According to DFT-r2SCAN, GdRhTe (space group F-43m) has a crystal density of 9.19 g/cm³, an E_hull (compound itself excluded from the hull) of -39 meV atom⁻¹ and a cohesive energy of the solid of 5.12 eV atom⁻¹.
At the r²SCAN+U level, NdCu3Ga4O12 (space group Im-3) shows a crystal density of 6.80 g/cm³ and an E_hull (compound itself excluded from the hull) of 32 meV atom⁻¹.
According to r²SCAN+U, Na₃MoO₄ (space group Pmn2₁) has a crystal density of 3.07 g/cm³ and an E_hull (compound itself excluded from the hull) of 60 meV atom⁻¹.
According to DFT-r2SCAN, CaPdP₂O₇ (space group Imma) has a crystal density of 3.85 g/cm³, an E_hull (compound itself excluded from the hull) of -13 meV atom⁻¹ and a cohesive energy of the solid of 5.33 eV atom⁻¹.
According to DFT-r2SCAN, Sr2CuTeO6 (space group I4/m) has a crystal density of 6.11 g/cm³, an E_hull (compound itself excluded from the hull) of -3 meV atom⁻¹ and a cohesive energy of the solid of 4.71 eV atom⁻¹.
At the DFT-r2SCAN level, α-LiAlH4 (space group P21/c) shows a crystal density of 0.94 g/cm³, an E_hull (compound itself excluded from the hull) of 28 meV atom⁻¹ and a cohesive energy of the solid of 2.62 eV atom⁻¹. Experiment gives it a density of 917 kg/m³ (298 K) and a cohesive energy of 1472.7 kJ/mol (298 K).
According to DFT-r2SCAN, SrNi₂Si₂N (space group I4/mmm) has a crystal density of 5.27 g/cm³, an E_hull (compound itself excluded from the hull) of 25 meV atom⁻¹, a cohesive energy of the solid of 5.03 eV atom⁻¹ and an electronic density of states at the Fermi level N(EF) of 0.32 per eV per atom.
At the DFT-r2SCAN level, π-GdBO₃ (space group C2/c) shows a crystal density of 6.34 g/cm³, an E_hull (compound itself excluded from the hull) of -76 meV atom⁻¹ and a cohesive energy of the solid of 7.06 eV atom⁻¹.
According to DFT-r2SCAN, Co2Al2Ge (space group P-3m1) has a crystal density of 6.15 g/cm³, an E_hull (compound itself excluded from the hull) of 123 meV atom⁻¹, a cohesive energy of the solid of 4.40 eV atom⁻¹ and an electronic density of states at the Fermi level N(EF) of 0.59 per eV per atom.
According to DFT-r2SCAN, Cu₃Zn₄Ga (space group P-6m2) has a crystal density of 8.33 g/cm³, an E_hull (compound itself excluded from the hull) of 53 meV atom⁻¹, a cohesive energy of the solid of 2.62 eV atom⁻¹ and an electronic density of states at the Fermi level N(EF) of 0.21 per eV per atom.
According to DFT-PBEsol, LiRuIn₂ (space group Fm-3m) has a crystal density of 8.45 g/cm³, an E_hull (compound itself excluded from the hull) of 45 meV atom⁻¹ and an electronic density of states at the Fermi level N(EF) of 0.50 per eV per atom.
According to DFT-r2SCAN, SrSi6N8 (space group Imm2) has a crystal density of 3.47 g/cm³, an E_hull (compound itself excluded from the hull) of -4 meV atom⁻¹ and a cohesive energy of the solid of 5.84 eV atom⁻¹.
According to DFT-r2SCAN, Y₂SnSe (space group I4₁/amd) has a crystal density of 5.70 g/cm³, an E_hull (compound itself excluded from the hull) of -5 meV atom⁻¹, a cohesive energy of the solid of 4.98 eV atom⁻¹ and an electronic density of states at the Fermi level N(EF) of 0.16 per eV per atom.
According to rev-vdW-DF2, testibiopalladite (PdSbTe) has a crystal density of 8.19 g/cm³, an E_hull (compound itself excluded from the hull) of -30 meV atom⁻¹ and an electronic density of states at the Fermi level N(EF) of 0.46 per eV per atom.
According to DFT-r2SCAN, Cu2Al2Te3S (space group C2) has a crystal density of 4.98 g/cm³, an E_hull (compound itself excluded from the hull) of 34 meV atom⁻¹ and a cohesive energy of the solid of 3.62 eV atom⁻¹.
At the r²SCAN+U+rVV10 level, FeOCl (space group Pmmn) shows a crystal density of 3.62 g/cm³ and an E_hull (compound itself excluded from the hull) of 1 meV atom⁻¹. Measurements on it find a density of 3.606 g/cm³ (single crystal, X-ray density).